Calculated properties

formula & case & method & remark & electron energy at which the ionization cross section peaks [eV] \\
\hline
gaseous PFCl & name: chlorofluorophosphorus & binary-encounter-Bethe (BEB) theory on G0W0 levels//ωB97X-D3(BJ) & not checked against measurements & 76 \\
gaseous SiCl3(NMe2) & name: trichloro(dimethylamino)silane & binary-encounter-Bethe (BEB) theory on G0W0 levels//ωB97X-D3(BJ) & not checked against measurements & 71 \\
gaseous SiH(OMe)3 & name: trimethoxysilane & binary-encounter-Bethe (BEB) theory on G0W0 levels//ωB97X-D3(BJ) & not checked against measurements & 82 \\
gaseous Ga(O)H & name: hydridooxogallium & binary-encounter-Bethe (BEB) theory on G0W0 levels//ωB97X-D3(BJ) & not checked against measurements & 83 \\
gaseous GeH2(SiH3) & name: dihydrido(silyl)germanium & binary-encounter-Bethe (BEB) theory on G0W0 levels//ωB97X-D3(BJ) & not checked against measurements & 55 \\
gaseous tBuOH & name: tert-butanol & binary-encounter-Bethe (BEB) theory on G0W0 levels//ωB97X-D3(BJ) & not checked against measurements & 78 \\
gaseous SiF(NHMe) & name: fluoro(methylamido)silicon & binary-encounter-Bethe (BEB) theory on G0W0 levels//ωB97X-D3(BJ) & not checked against measurements & 78 \\
gaseous CF3I & name: trifluoroiodomethane & binary-encounter-Bethe (BEB) theory on G0W0 levels//ωB97X-D3(BJ) & not checked against measurements & 86 \\